First-principles data

AlB2-type uranium disilicide, (11-20) facet, 10.0 Å film by HSE06 (remark: doubtful: the cells may be in different spin or electronic states, so their differences needn't come from the stated change) → magnetic moment 0.78 Bohr magnetons per atom
Ca3LaMg4 (space group #123), (110) facet, 8.3 Å film by MACE-MPA-0 (machine-learned potential) → E_surf 0.56 J/m^2
Ag4Au, thin film exposing the (001) face, about 10 Å thick ({100} on the underlying cubic axes), with Pd for the outermost Ag by HSE12+SOC → average DOS within approximately ±0.2 eV of the Fermi level 0.273 states/eV per atom
2H-niobium disulphide (space group #194), Se at the S position (Se_S), 1 in 16 by rVV10 (remark: doubtful: the cells may differ in a second way, such as a distortion that only some of them made, so their differences needn't come from the stated change) → average DOS within approximately ±0.4 eV of the Fermi level 0.693 states/eV per atom
GaO5SrW (space group #15), Ta at the W position (Ta_W), 1 in 4 by PBEsol → average DOS within approximately ±0.4 eV of the Fermi level 0.288 states/eV per atom
layered perovskite dipotassium tetrafluorozincate, S at the F position (S_F) (6-fold site), 1 in 20 by HSE06 → unit-cell parameter a 4.197 angstrom, unit-cell edge length c 13.15 angstrom, avg. dopant–NN distance (2 neighbors) 2.324 angstrom, volumetric strain based on volume per atom 5.506 %
CrZn4 (space group #87) by r2SCAN → unit-cell parameter a 6.011 angstrom, unit-cell edge length c 3.971 angstrom, calculated density 7.256 g/cm³, avg. NN distance rNN 2.662 angstrom, separation of the closest pair of atoms 2.646 angstrom
Ba3FeSb2O6 (space group P-3m1) by r2SCAN (remark: not the ground state) → magnetic moment 0.34 Bohr magnetons per atom
BCrZr (space group #129), neutral Zr vacancy (V_Zr), 24-atom cell, from the pure elements by LAK (remark: doubtful: it includes the strain energy of another functional's geometry) → defect formation enthalpy ΔHf 4.76 eV
LaCuO3 (space group R-3c), Zn substituting for Cu, 1 in 8 by r2SCAN+SOC (remark: doubtful) → energy of substitution -1.11 eV
AlAu2, thin film exposing the (001) face, about 11 Å thick by PBEsol → work function φ 4.67 eV
B3C3Mo4Sc4 (space group #2) by r2SCAN → calculated density 5.526 g/cm³, avg. NN distance rNN 2.154 angstrom, unit-cell parameter a 5.753 angstrom, lattice constant b 6.400 angstrom, unit-cell edge length c 6.402 angstrom, average distance d_avg from C to the 2 nearest atoms 2.058 angstrom
AgGaSr2 (space group #123) by HSE06 (remark: doubtful) → Fermi-surface average of vF 5.872 10⁵ m/s
MoNb2TaW2, thin film exposing the (100) face, about 10 Å thick (on the ordered crystal's own axes) by HSE06 → average DOS within approximately ±0.2 eV of the Fermi level 0.915 states/eV per atom
CGaTi3 (space group #65) by r2SCAN+D3(BJ)-ATM → average DOS within approximately ±0.4 eV of the Fermi level 0.625 states/eV per atom
In3TiZr4 (space group #139) by LDA → calculated band gap Eg 0.00 eV
Cr4GeC2As (space group P-6m2), P substituting for C, 1 in 8 by PBEsol+DMFT → maximum long-time d-shell magnetic moment in the paramagnetic phase 0.866 Bohr magnetons, largest instantaneous d-electron local moment 2.129 Bohr magnetons
GdCuO2, (11-20) film, about 7 Å thick (on the ordered crystal's own axes), with La for the outermost Gd by HSE06 → magnetic moment 0.88 Bohr magnetons per atom
As3Cl3SSe2 (space group #146) by HSE06+D3(BJ) → conduction-band effective mass 0.32 mₑ
BaBi2In4 (space group #136) by LDA → calculated band gap Eg 0.00 eV
CaCr2O6 (space group C2/m) by BLYP (remark: doubtful: it includes the strain energy of another functional's geometry) → E_f -2.28 eV/atom
Co3InY3 (space group #63) by PBEsol → average DOS within approximately ±0.4 eV of the Fermi level 0.938 states/eV per atom, spin polarization ratio near the Fermi energy -7.64 %, max. atomic spin moment ms 0.478 Bohr magnetons
AuMgSr (space group #62), (010) facet, 4.5 Å film by BEEF-vdW → work function φ 2.59 eV
CoO3Yb (space group #62), (100) facet, 10.8 Å film by HSE06 (remark: 4f levels left out) → EA 4.09 eV